Simulation summary

| formula | symmetry | case | method | remark | result |
|---|---|---|---|---|---|
| La3Rh9B2Ge | P-3m1, #164 | - | optB88-vdW | - | density of states within about 0.4 eV of the Fermi level 0.579 states/eV per atom |
| indium gallium aluminum nitride In2Ga3AlN6 | R3, #146 | neutral gallium-on-indium antisite defect (site 1 of 2), calculated in a cell of 24 atoms | hybrid DFT (HSE06) | - | mean outward shift of the defect site's first shell of neighbours -0.149 Å; largest shift of a host atom 0.173 Å |
| palladium selenide Pd5Se | C2/m, #12 | (010)-oriented surface, 4.3 Å thick film | HISS | doubtful: it includes the strain energy of another functional's geometry | surface energy 0.93 J/m2 |
| scheelite-type YVO4 | I41/a | Ag substituting for Y, 1 in 4 | optB88-vdW | doubtful: it includes the strain energy of another functional's geometry | substitution energy 11.98 eV |